r2SCAN predicts that magnesium at an interstitial site in AsFeNTh (P4/nmm) (remark: with one Fe atom pushed out of its site) has an insertion voltage for a single Mg atom of -1.24 V and a lattice volume expansion due to a single magnesium interstitial of 26.7 Å³.
r2SCAN gives magnesium at an interstitial site in C3N6Sc2 (R-3c) (remark: with one Sc atom pushed out of its site) an insertion voltage for a single Mg atom of -0.38 V and a lattice volume expansion due to a single magnesium interstitial of -14.4 Å³.